First-principles data

| formula | functional | shortest distance across the interface [Å] | interfacial dipole [eV] |
|---|---|---|---|
| Fm-3m TiN(100) grown on Fm-3m Rb2O(100) | r2SCAN+rVV10 | 3.39 | 1.35 |
| Fm-3m Au(111) grown on P63/mmc MoTe2(0001) | r2SCAN+rVV10 | 2.81 | 0.843 |